Calculated properties

- SiGe5N8 (space group No. 6), +2.25% shear strain between [010] and [001]: HSE06@PBE theoretical band gap 4.03 eV
- TaNi3 (space group No. 139), on the lattice of TaPd3: WC net magnetization 0.00 Bohr magnetons per atom